First-principles data

Ag3Cd2 (Immm) / DFT (LDA) / density of states within about 0.2 eV of the Fermi energy: 0.257 states/eV per atom
ReW2 (Cmmm) / BLYP / density of states within about 0.2 eV of the Fermi energy: 0.764 states/eV per atom